HSE06 on r2SCAN geometries run on reduced-density amorphous InGaZnO4 (ρ = 4.75 g cm⁻³), Ga atom (bonded to 4 O at 1.84 to 1.90 Å), pristine structure from quench run 2 (remark: such values missed their lab check; a learned potential made the glass) finished: ⁷¹Ga C_Q = 15.6 MHz